Calculated properties

Q: What does dielectric-dependent range-separated hybrid r2SCAN give for substitutional P on the O site in freestanding BiOCl monolayer (remark: such values missed their lab check)?
A: The double donor level (2+/+) above Ev is 2.75 eV, the double donor level (2+/+) below Ec is 2.18 eV, the position of the +2/+1 defect transition level relative to E_vac is -6.06 eV, the double acceptor level (-/2-) above Ev is 4.63 eV, the double acceptor level (-/2-) below Ec is 0.30 eV and the position of the -1/-2 defect transition level relative to E_vac is -4.18 eV.

Q: What does HSE06 + a hydrogenic model with r2SCAN's band mass give for an Ag interstitial (Ag_i) in zinc-blende CdS (remark: a lower state may be missing; less sure for a partly filled d or f shell; this method missed its lab check)?
A: The donor level (+/0) above Ev is 2.08 eV and the donor level (+/0) below Ec is 0.03 eV.

Task: estimate the r2SCAN+rVV10 with HSE06 band edges result for B on Mo's site in 2H-MoTe2 (P63/mmc) (remark: a charge may not be stable; a lower state may be missing; this method missed its lab check).
Answer: double acceptor level (-/2-) above Ev 0.96 eV and double acceptor level (-/2-) below Ec 0.23 eV

Task: estimate the HISS result for an Al vacancy defect (Vac_Al) in rhombohedral perovskite AlLaO3 (net magnetization 1 μB (q = 0), 0 μB (q = -1)) (remark: the same atoms are lower as another defect; one charge is never the lowest (negative U); this method missed its lab check).
Answer: acceptor level (0/-) above Ev 1.64 eV and acceptor level (0/-) below Ec 4.52 eV

Task: estimate the DD-RSH-CAM result for a N interstitial (N_i) in rutile GeO2 (P42/mnm) (remark: a lower state may be missing; the host's gap may be too wide; this method missed its lab check).
Answer: transition level (3+/0) above Ev 2.69 eV and transition level (3+/0) below Ec 2.51 eV

Q: What does DD-RSH-CAM give for I on Se's site in monoclinic As2Se3 (P21/c) (on the 4e site with 2 As neighbours at a mean 2.43 Å) (remark: a charge may not be stable; this method missed its lab check)?
A: The donor level (+/0) above Ev is 1.23 eV, the donor level (+/0) below Ec is 0.93 eV, the acceptor level (0/-) above Ev is 1.77 eV and the acceptor level (0/-) below Ec is 0.39 eV.

Task: estimate the r2SCAN result for the complex formed by Mg substituting for Si and a F interstitial (Mg_Si–F_i) in 4H-CSi (P63mc) (Si(k) site, total magnetization 1 μ_B (q = 0) and 0 μ_B (q = -1)) (remark: this method missed its lab check).
Answer: acceptor level (0/-) above Ev 0.81 eV and acceptor level (0/-) below Ec 1.79 eV

Task: estimate the r2SCAN result for Ag on Zn's site next to Al on Zn's site in wurtzite ZnO (P63mc) (in its lowest form at each charge) (remark: not checked against measurements).
Answer: donor level (+/0) above Ev 0.13 eV, pressure coefficient of the (+1/0) transition level relative to the valence band maximum -5 meV/GPa and pressure coefficient of EC − ε(+1/0) 15 meV/GPa

Q: What does r2SCAN give for the complex formed by N substituting for O and an O vacancy defect (N_O–Vac_O) in baddeleyite-type HfO2 (O sites: CN = 3 to Hf, d_avg = 2.08 Å, and CN = 3 to Hf, d_avg = 2.08 Å, M = 0 μB (q = +3), 1 μB (q = +2), metastable at q = +2) (remark: one charge is never the lowest (negative U); this method missed its lab check)?
A: The triple donor level (3+/2+) above Ev is 2.95 eV and the triple donor level (3+/2+) below Ec is 1.64 eV.

Task: estimate the HISS result for the complex formed by substitutional Al and an O interstitial (Al_Si–O_i) in c-Si (net magnetization 1 μB (q = 0), 0 μB (q = -1)) (remark: one charge is never the lowest (negative U); this method missed its lab check).
Answer: acceptor level (0/-) above Ev 0.34 eV and acceptor level (0/-) below Ec 1.08 eV

Q: What does r2SCAN+rVV10 with HSE06 band edges give for Au on In's site in In3AlAs4 (P-43m) (an ordered alloy) (remark: spin-orbit coupling matters here, and is left out; less sure for a partly filled d or f shell; a charge may not be stable)?
A: The double acceptor level (-/2-) above Ev is 1.02 eV and the double acceptor level (-/2-) below Ec is 0.02 eV.

Q: What does DD-PBE0 on r2SCAN geometries give for an extra In atom in amorphous Zr2Al2O7 (mean over cells' lowest sites) (remark: not checked against measurements; a learned potential made the glass)?
A: The transition level (3+/+) above Ev is 3.81 eV.

Task: estimate the HSE06 result for the complex formed by As substituting for N and a N vacancy defect (As_N–Vac_N) in α-GaN (net magnetization 1 μB (q = +2), 0 μB (q = +1)) (remark: one charge is never the lowest (negative U)).
Answer: double donor level (2+/+) above Ev 0.45 eV and double donor level (2+/+) below Ec 2.77 eV

Task: estimate the HSE06 result for Fe substituting for Mg (Fe_Mg) in ordered Mg0.5Zn0.5O (Pmc21) (chemically ordered alloy) (remark: less sure for a partly filled d or f shell; the host's gap may be too narrow; this method missed its lab check).
Answer: donor level (+/0) above Ev 3.03 eV and donor level (+/0) below Ec 0.83 eV

Q: What does DD-RSH-CAM give for Si on Te's site in Bi3SbTe6 (R-3m) (an ordered alloy, on the 6c site with 3 Bi neighbours at a mean 3.07 Å) (remark: spin-orbit coupling matters here, and is left out; this method missed its lab check)?
A: The transition level (0/2-) above Ev is 0.21 eV and the transition level (0/2-) below Ec is 0.36 eV.

Q: What does HSE06 give for Si substituting for Zn (Si_Zn) in sphalerite (SZn) (remark: the host's gap may be too narrow)?
A: The transition level (2+/0) above Ev is 2.39 eV and the transition level (2+/0) below Ec is 0.98 eV.